DFT results

[HSE06+D3(BJ)] Mo3S3Se2Te (P3m1): calculated energy of the lowest unoccupied state relative to the highest occupied state = 0.093 eV
[DFT-HSE06] InAl2BP4 (Pm), Sn substituting for P (site 4 of 4), 1 in 16: calculated energy of the lowest unoccupied state relative to the highest occupied state = 0.000 eV
[DFT (LDA)] Hf2PtSe4Te2, neutral antisite tellurium on the selenium sublattice (Te_{Se}) (site 2 of 4) in a sheet, supercell of 27 atoms: calculated energy of the lowest unoccupied state relative to the highest occupied state = 0.110 eV
[DFT (LDA)] AuO8RbS2 (P-1): calculated energy of the lowest unoccupied state relative to the highest occupied state = 1.951 eV
[DD-RSH-CAM] WAlO4 (C2/m), P substituting for O (site 1 of 3), 12.5% P: calculated energy of the lowest unoccupied state relative to the highest occupied state = 1.457 eV, total magnetic moment per cell = 1 Bohr magnetons, largest on-site spin moment = 0.223 Bohr magnetons
[RS-DDH] CsTlTe (P3m1), Hg substituting for Tl, 1 in 9: calculated energy of the lowest unoccupied state relative to the highest occupied state = 0.801 eV, total magnetic moment per cell = 1 Bohr magnetons, largest on-site spin moment = 0.161 Bohr magnetons
[DD-RSH-CAM] CdIn2O4 (I41/amd), Li substituting for In, 1 in 8: calculated energy of the lowest unoccupied state relative to the highest occupied state = 0.000 eV, total magnetic moment per cell = 2 Bohr magnetons, largest on-site spin moment = 0.572 Bohr magnetons
[DFT (LDA)] GeSi3Sn (R-3m), bismuth incorporated on the tin sublattice (Bi_{Sn}), 1 of 6 replaced: calculated energy of the lowest unoccupied state relative to the highest occupied state = 0.000 eV
[r2SCAN+rVV10] In8P5Sb3 (Pm), neutral Sb-on-In antisite (site 6 of 8), 32-atom cell: calculated energy of the lowest unoccupied state relative to the highest occupied state = 0.128 eV
[DFT-HSE06] I2MnO6 (P21), nitrogen incorporated on the oxygen sublattice (N_{O}) (site 6 of 6), doped with 4.17% nitrogen (remark: not the ground state): calculated energy of the lowest unoccupied state relative to the highest occupied state = 1.791 eV, total magnetic moment per cell = 19 Bohr magnetons, largest on-site spin moment = 4.566 Bohr magnetons
[SCAN+rVV10] skutterudite As3Ir, antimony incorporated on the arsenic sublattice (Sb_{As}), 1 of 24 replaced: calculated energy of the lowest unoccupied state relative to the highest occupied state = 0.141 eV
[RS-DDH] C4N6Ni (P42/mnm), boron incorporated on the carbon sublattice (B_{C}), 1 of 16 replaced: calculated energy of the lowest unoccupied state relative to the highest occupied state = 3.091 eV, total magnetic moment per cell = 9 Bohr magnetons, largest on-site spin moment = 1.773 Bohr magnetons
[DFT (LDA)] MgC2 (P42/mnm), Rh substituting for Mg, 1 in 16: calculated energy of the lowest unoccupied state relative to the highest occupied state = 0.460 eV
[optB88-vdW] rock salt CdS (Fm-3m): calculated energy of the lowest unoccupied state relative to the highest occupied state = 0.147 eV
[optB86b-vdW] Al2Fe3W2 (R3m): calculated energy of the lowest unoccupied state relative to the highest occupied state = 0.071 eV
[DFT-HSE06] Hg3SeTe2 (P3m1), neutral oxygen interstitial defect (O_{i}), supercell of 36 atoms: calculated energy of the lowest unoccupied state relative to the highest occupied state = 0.020 eV
[DD-RSH-CAM] pyrite-type N2Si, nickel incorporated on the nitrogen sublattice (Ni_{N}), 1 of 32 replaced: calculated energy of the lowest unoccupied state relative to the highest occupied state = 3.835 eV, total magnetic moment per cell = 1 Bohr magnetons, largest on-site spin moment = 0.799 Bohr magnetons
[BEEF-vdW] AsBa2F2SbZn2 (P4mm), gallium incorporated on the zinc sublattice (Ga_{Zn}), 1 of 8 replaced: calculated energy of the lowest unoccupied state relative to the highest occupied state = 0.000 eV
[DFT (LDA)] As7Ga2In5 (R3m), neutral missing indium atom (v_{In}) (site 2 of 5), supercell of 42 atoms (remark: doubtful: the moment doesn't fit the electron count, so bands are partly filled on this k-mesh): calculated energy of the lowest unoccupied state relative to the highest occupied state = 0.000 eV
[PBE0-1/3] Al3InTe4 (P63mc), silicon incorporated on the aluminum sublattice (Si_{Al}) (site 2 of 3), 1 of 18 replaced: calculated energy of the lowest unoccupied state relative to the highest occupied state = 0.000 eV
[DFT (LDA)] Al6Ge5 (R-3c), Bi substituting for Al, 4.17% Bi: calculated energy of the lowest unoccupied state relative to the highest occupied state = 0.000 eV
[DFT-HSE06] O8Sr3Ta2 (R-3m), neutral missing oxygen atom (v_{O}) (2-fold site), supercell of 52 atoms: calculated energy of the lowest unoccupied state relative to the highest occupied state = 2.963 eV
[DFT-HSE06] Cd7ZnSe5Te3 (P3m1), P substituting for Se (site 3 of 5), 1 in 15: calculated energy of the lowest unoccupied state relative to the highest occupied state = 0.000 eV
[DFT-HSE06] FeLa2LiO6 (R-3), bismuth incorporated on the lithium sublattice (Bi_{Li}), 1 of 4 replaced (remark: not the ground state): calculated energy of the lowest unoccupied state relative to the highest occupied state = 2.458 eV, total magnetic moment per cell = 14 Bohr magnetons, largest on-site spin moment = 3.500 Bohr magnetons
[DD-r2SCANH] Bi2Br7Cs (P-1), tin incorporated on the bismuth sublattice (Sn_{Bi}) (site 2 of 2), 1 of 8 replaced: calculated energy of the lowest unoccupied state relative to the highest occupied state = 1.802 eV, total magnetic moment per cell = 1 Bohr magnetons, largest on-site spin moment = 0.271 Bohr magnetons
[DD-PBE0] LaTl2P2S7 (C2/m), neutral P vacancy (next to 4 S), 24-atom cell: calculated energy of the lowest unoccupied state relative to the highest occupied state = 0.000 eV
[MS-B86bl] AuGa5Te8 (C2), neutral tellurium self-interstitial (Te_{i}), supercell of 56 atoms: calculated energy of the lowest unoccupied state relative to the highest occupied state = 0.000 eV
[DFT-PBEsol] CN4Si2 (Aea2), manganese incorporated on the silicon sublattice (Mn_{Si}), doped with 25% manganese: calculated energy of the lowest unoccupied state relative to the highest occupied state = 0.114 eV
[HSE12s] CuSiO3 (Pmma), P substituting for Si, 25% P (remark: not the ground state): calculated energy of the lowest unoccupied state relative to the highest occupied state = 0.000 eV, total magnetic moment per cell = 3 Bohr magnetons, largest on-site spin moment = 0.612 Bohr magnetons
[DFT-PBEsol] thortveitite-type Lu2O7Si2, molybdenum incorporated on the silicon sublattice (Mo_{Si}), 1 of 6 replaced: calculated energy of the lowest unoccupied state relative to the highest occupied state = 1.174 eV
[HSE12s] scheelite-type CaMoO4 (I41/a), As substituting for O, 1 in 16: calculated energy of the lowest unoccupied state relative to the highest occupied state = 1.280 eV, total magnetic moment per cell = 1 Bohr magnetons, largest on-site spin moment = 0.374 Bohr magnetons
[mBEEF] thortveitite-type O7Sc2Si2, iridium incorporated on the silicon sublattice (Ir_{Si}), 1 of 8 replaced: calculated energy of the lowest unoccupied state relative to the highest occupied state = 1.107 eV